Computed values

Compound	Method	Remark	Result
an interstitial O2 molecule in amorphous In-Ga oxide (In:Ga = 1:5)	hybrid DFT (HSE06)	a learned potential made the glass; not checked against measurements; only 4 of 8 sites gave a value; it may sooner change its charge at most sites; a lower hop is often missed; one hop doesn't show how mobile it is; the sites that gave a value needn't be typical	standard deviation across sites adjoining voids of the lowest barrier height ΔE‡ for one-step relocation of O<sub>2</sub> (net charge 0) 0.79 eV
molecular N<sub>2</sub> at an interstitial site in a-Ga-Zn-O (Ga:Zn atomic ratio 1:5)	DD-PBE0	a learned potential made the glass; not checked against measurements; a lower hop is often missed; one hop doesn't show how mobile it is	standard deviation across sites adjoining voids of the lowest barrier height ΔE‡ for one-step relocation of N<sub>2</sub> (net charge 0) 0.54 eV